{"formula": "free pair of neutral beryllium and cesium atoms", "case": "lowest electronic state found, spin-unrestricted", "xc": "scalar-relativistic r2SCAN", "net number of unpaired electrons at 0.4 Å": 3, "net number of unpaired electrons at 0.45 Å": 3, "net number of unpaired electrons at 0.5 Å": 3, "net number of unpaired electrons at 0.6 Å": 3, "net number of unpaired electrons at 0.7 Å": 3, "net number of unpaired electrons at 0.8 Å": 3}
{"formula": "free pair of neutral scandium and chromium atoms", "case": "lowest electronic state found, spin-unrestricted", "xc": "scalar-relativistic Hartree-Fock", "remark": "unlike r2SCAN's", "net number of unpaired electrons at 1.1 Å": 3, "net number of unpaired electrons at 1.2 Å": 3, "net number of unpaired electrons at 1.3 Å": 3, "net number of unpaired electrons at 2 Å": 5}